Computed values

formula  case  method  remark  result
amorphous In-Ga-Zn oxide (In:Ga:Zn = 3:1:2)  O atom (bonded to 1 In, 1 Ga and 2 Zn at 1.87 to 2.17 Å), defect-free, quenched sample 1  HSE06 on r2SCAN geometries  such values missed their lab check; a learned potential made the glass  nuclear quadrupole coupling constant C_Q of ¹⁷O -3.17 MHz
gaseous GaF2I⁻  doublet, anion of: difluoroiodogallium  ωB97X-D3(BJ)  -  harmonic wave number ν̃ of vibration 1 of 6 in order of increasing energy 102 cm⁻¹; harmonic wave number ν̃ of vibration 2 of 6 in order of increasing energy 126 cm⁻¹; harmonic wave number ν̃ of vibration 3 of 6 in order of increasing energy 198 cm⁻¹; harmonic wave number ν̃ of vibration 4 of 6 in order of increasing energy 213 cm⁻¹; harmonic wave number ν̃ of vibration 5 of 6 in order of increasing energy 564 cm⁻¹; harmonic wave number ν̃ of vibration 6 of 6 in order of increasing energy 570 cm⁻¹
Si2H6 adsorbed on the clean W(110) surface  molecular adsorption, coverage 0.88 nm⁻²  rev-vdW-DF2  partly dissociated, with a bond stretched by over 18%; at best metastable, as a reacted form is lower in r2SCAN+rVV10  shortest Si-W bond length between adsorbate and surface 2.49 Å
Ga dangling bond (two As and one O neighbours) near the interface of Al2O3 on Ga-terminated GaAs(001)  0.8 Å into the GaAs from interface 1, the upper cation-terminated (001) face of GaAs against Al2O3, total charge 0, reaction: Ga-H + HF → Ga-F + H2  r2SCAN+rVV10  one path at one site in one model; the start is hardly a minimum; not checked against measurements  forward reaction barrier 0.01 eV
gaseous SeCl3  name: selenium trichloride  PBE0-D3(BJ)//ωB97X-D3(BJ)  this method's mean absolute error is over its lab check's limit  adiabatic electron affinity (AEA) 3.81 eV
charge-compensated Ni-doped tetragonal ZrO2 (P42/nmc) with Ni on 9.38% of cation sites and vacancies on 4.69% of O sites  relaxed lattice parameters and positions (zero stress), one Zr29Ni3O61 SQS, no configurational averaging  DFT (r2SCAN)  the same calculation in r2SCAN+rVV10 missed its lab check  energy referenced to the polar Pca21 structure -31.5 meV per formula unit
a-Si3N4 with 4.3 NH2/nm² and 4.3 NH/nm²  etch step (*N)2(*NH)SiF + HF(g) → (*N)2SiF2 + *NH2 (HF breaking the Si-N back bond (to *NH), with a neighbouring group of the surface as the proton's relay), at the silicon atom that originally has one 1.61 Å Si-F bond and 1.70, 1.78 and 1.82 Å Si-N bonds, losing the 1.70 Å bond, 1.16 nm² per cell  r2SCAN+rVV10  not checked against measurements; one patch of a glass that a learned potential made; one site of one small amorphous model; the surface is metastable, as it has a lower form  energy change on adsorption of the intact reactant (negative if bound) -0.73 eV
gas-phase reaction Ga(NEt2)3 → Ga(NHEt)(NEt2)2 + C2H4  -  transition-state theory on CCSD(T)//PBE0-D3(BJ)  not checked against measurements  log10 k∞ (s⁻¹) at 200 °C -16.6; log10 k∞ (s⁻¹) at 300 °C -11.4; log10 k∞ (s⁻¹) at 400 °C -7.7